First-principles data

Within HISS, interstitial H near the interface of amorphous Al2O3 on bixbyite In2O3(001) (0.4 Å into the amorphous Al2O3 from interface 2, bonded to 1 O at charge +1, bonded to 1 In at charge -1) (remark: one site in one model; shallow levels aren't counted) is found to have a lowest-energy charge state throughout the gap of In<sub>2</sub>O<sub>3</sub> (bixbyite) of 1 e.